{"formula": "monoclinic HfO2", "sg": "P21/c", "case": "Mg on Hf's site next to W on Hf's site, in its lowest form at each charge", "xc": "r2SCAN", "remark": "not checked against measurements", "relaxation volume (charge -1, Fermi level at the valence band top) [Å³]": -3.3, "relaxation volume (charge -1, Fermi level at the conduction band bottom) [Å³]": -4.2}